DFT results

Within r2SCAN+rVV10, MgHf3N4 (space group Pm-3m) is found to have a modulus of rigidity of 195 GPa and a modulus of elasticity in tension of 469 GPa.
Within r²SCAN, Zn₂Th₂Te (space group R3̄m) is found to have a formation energy of -0.75 eV per atom.
Be7FeAl8Si8N24 (space group P1) was studied in r²SCAN, where its bulk modulus K equals 219 GPa.
Measurements on Dy2O3 (Ia-3) find a formation enthalpy of -1863.1 kJ/mol, or -3.8619 eV/atom (298 K). monoclinic dysprosium oxide was studied in r²SCAN, where its formation energy equals -3.88 eV per atom.
The (10-2) surface of Pb2O3 (space group P21/c) was studied in r2SCAN+rVV10, where its γ_surf equals 0.68 J/m^2.
Within r²SCAN, the (30-32) surface of Pd2As (space group P-62m) is found to have a γ_surf of 0.83 J/m^2.
nickel niobate (space group P4₂/mnm) was studied in r²SCAN, where its maximum magnetic moment on an individual atom equals 1.64 Bohr magnetons, its volume magnetization μ_0M equals 0.00 T and its FM stabilisation energy against the most favourable competing order equals -8 meV per magnetic atom.
In experiments on Mg2SiO4 (forsterite, Pnma), the optical gap is 7.5 eV (single crystal, onset of absorption, possibly excitonic, band gap may be higher, optical transmission). wadsleyite (magnesium orthosilicate) was studied in DD-RSH-CAM, where its computed fundamental gap at the DD-RSH-CAM level equals 8.89 eV.
CuTaO3 (space group C2/m) was studied in r²SCAN, where its density ρ equals 7.08 g/cm³, its E_hull (compound itself excluded from the hull) equals 42 meV per atom and its cohesive energy per atom equals 6.32 eV per atom.
As measured, TeO3 (R-3c) has a formation enthalpy of -348 kJ/mol (298 K). Within r2SCAN+rVV10, tellurium trioxide (space group R3̄c) is found to have a formation energy of -1.04 eV per atom.
Within r²SCAN, GaRh₃₆Ni₂₃La₁₂ (space group P6̄m2) is found to have a volume per atom of 16.1 A^3/atom.
Within HSE06+D3, CdAlAsSe (space group R3m) is found to have a computed bandgap energy of 2.16 eV.
Sc7V8TcO32 (space group C2) was studied in r²SCAN, where its density ρ equals 4.43 g/cm³, its E_hull (compound itself excluded from the hull) equals 59 meV per atom and its cohesive energy per atom equals 6.35 eV per atom.
The (101) surface of Ca4MnO5 (space group C2/m) was studied in r2SCAN+U, where its γ_surf equals 0.77 J/m^2.
Within r2SCAN+D4, La₂N (space group R3̄m) is found to have a density ρ of 6.15 g/cm³, an E_hull (compound itself excluded from the hull) of 32 meV per atom and a total DOS at the Fermi energy of 0.31 per eV per atom.
When AlTh2 (I4/mcm) is measured, the density is 9.67 g/cm³ (tetragonal, theoretical density). AlTh₂ (space group I4/mcm) was studied in r²SCAN, where its density ρ equals 9.63 g/cm³, its E_hull (compound itself excluded from the hull) equals -6 meV per atom, its cohesive energy per atom equals 5.41 eV per atom and its total DOS at the Fermi energy equals 0.95 per eV per atom.